Simulation summary

r2SCAN+D3(BJ) predicts that a neutral H interstitial in In5GaTeSe5 (P3m1) (36-atom cell, from the pure elements) has a formation energy of 1.89 eV. DFT-r2SCAN gives a neutral Al vacancy in TiAuAl2 (P4/mmm) (32-atom cell) a density of states within about 0.4 eV of the Fermi level of 0.501 states/eV per atom. DFT-r2SCAN predicts that a neutral Pt vacancy in MgPt3 (Pm-3m) (32-atom cell) has a mean outward shift of the defect site's first shell of neighbours of -0.043 Å and a largest shift of a host atom of 0.100 Å. HSE12 predicts that Au substituting for Pt (12-fold site) in Ti5Pt3 (P-4m2) (1 in 12) has a density of states within about 0.4 eV of the Fermi level of 0.429 states/eV per atom. DFT-PBEsol gives CsLiMoO4 (cesium lithium molybdate) (P63) a formation energy of -2.20 eV/atom. MS1 predicts that a Ge-for-C substitution (Ge_C) (next to 6 Ti) in HfTiGaC (P-3m1) (1/8 substitution) has a density of states within about 0.4 eV of the Fermi level of 0.370 states/eV per atom. DFT-HSE06 predicts that Ti2Co3NiAl10 (Amm2) has a volume of 13.5 Å³/atom. DFT-PBEsol gives MgPb2SSe2 (010) (Imm2) (11.8 Å thick film) a surface energy of 0.19 J/m2. DFT-PBEsol predicts that L12 TiCo3 (remark: doubtful: the cells may be in different spin or electronic states, so their differences needn't come from the stated change) has a density of states within about 0.4 eV of the Fermi level of 1.354 states/eV per atom, a spin polarisation near the Fermi level of -13.67 % and a largest spin moment on one atom of 0.265 μB. optB86b-vdW gives InAl2As3 (Cc) (remark: doubtful: it includes the strain energy of another functional's geometry) a formation energy of -0.38 eV/atom. DFT-PBEsol gives KNa3Cu4S4 (C2/m) (remark: doubtful: the gap is so narrow that the bands may be inverted) an electron effective mass of 0.09 m_e. PET-OMat-S (machine-learned potential) gives MgV2Se4 (C2/m) a lowest optical phonon at the zone centre (negative if imaginary) of 100.2 cm⁻¹. PBE0 gives the neutral O self-interstitial (O_i) in MgZn6O7 (Imm2) (28 atoms per supercell) a computed widest gap near the Fermi level of 3.576 eV and a computed gap between filled and empty levels of 3.576 eV. DFT (LDA) predicts that an Ag-for-Mg substitution (Ag_Mg) in Li2MgCdBi2 (P-4m2) (1/4 substitution) (remark: doubtful) has a net spin moment of the cell of 0.011 μB and a largest spin moment on one atom of 0.002 μB. PBEsol+DMFT gives CrIr2Rh (100) (I4/mmm) (3.8 Å thick film) a largest lasting moment of a d shell in the paramagnet of 0.638 μB, a largest instantaneous moment of a d shell of 2.124 μB and a mass enhancement of the quasiparticles of 1.280. DFT-PBEsol predicts that Mg2PtPd3 (Cmmm) has an elastic Debye temperature of 308.6 K. DFT-PBEsol gives MoPt5 (10-10) (P-62m) (12.4 Å thick film) a work function of 5.41 eV. mBEEF gives SnTaNbO6 (Cm) an electron effective mass of 1.08 m_e. WC gives neutral O at an interstitial site (O_i) in Hf6GeAs2 (P31m) (27 atoms per supercell) a density of states within about 0.4 eV of the Fermi level of 0.458 states/eV per atom. PBEsol+DMFT predicts that the (001) surface of Ba2NbO4 (I4/mmm) (6.6 Å film) has a largest lasting moment of a d shell in the paramagnet of 0.266 μB, a largest instantaneous moment of a d shell of 1.443 μB and a mass enhancement of the quasiparticles of 1.196. r2SCAN+rVV10 predicts that BaNiGa2 (001) (Cmcm) (10.6 Å thick film) has a density of states within about 0.2 eV of the Fermi level of 0.614 states/eV per atom. DFT-HSE06 predicts that a Se-for-As substitution (Se_As) in InGa3P2As2 (Amm2) (1/8 substitution) (remark: doubtful: it includes the strain energy of another functional's geometry) has a substitution energy of 0.67 eV. optB86b-vdW predicts that a Pb-for-Al substitution (Pb_Al) (site 3 of 7) in Al7As2Sb5 (R3m) (1/21 substitution) (remark: doubtful) has a net spin moment of the cell of 0.256 μB and a largest spin moment on one atom of 0.028 μB. DFT-PBEsol gives a Cl-for-S substitution (Cl_S) (site 5 of 6) in Mg3CdZn2S6 (R3m) (1/18 substitution) (remark: doubtful: it relaxed to a cell whose proportions differ from the given one's by over 8%) a computed widest gap near the Fermi level of 1.944 eV and a computed gap between filled and empty levels of 0.000 eV. DFT-HSE06 gives HfAgZn (100) (P4/nmm) (7.8 Å thick film) a computed band gap of 0.00 eV. mBEEF gives Mg4La6BC (C2/m) (remark: doubtful: the average over energy may be far from the value at the Fermi level itself, and can even change the other way) a density of states within about 0.4 eV of the Fermi level of 0.873 states/eV per atom. DFT (LDA) predicts that BaZnSi (P63/mmc) has a density of states within about 0.4 eV of the Fermi level of 0.445 states/eV per atom. DFT-PBEsol predicts that Rh2Pt9Au (P4/mmm) has a density of states within about 0.4 eV of the Fermi level of 1.500 states/eV per atom. vdW-DF gives a neutral Se vacancy (V_Se) (site 4 of 4) in HfZr3S4Se4 (P1) (24 atoms per supercell) (remark: doubtful: the moment doesn't fit the electron count, so bands are partly filled on this k-mesh) a net spin moment of the cell of 1.648 μB and a largest spin moment on one atom of 0.457 μB. DFT-PBEsol gives a (100) surface slab of CaRuCuSi2 (around 8 Å in thickness) a density of states within about 0.2 eV of the Fermi level of 0.629 states/eV per atom. PET-MAD-S 1.6 (machine-learned potential) predicts that the neutral P self-interstitial (P_i) in Y2RuNi3P4 (P-4m2) (relative to the pure elements, supercell of 30 atoms) has a formation energy of 2.29 eV. HISS predicts that Hf6ZrTiN2 (Fm-3m) has a transverse speed of sound in a polycrystal of 2.885 km/s and an elastic Debye temperature of 363.5 K.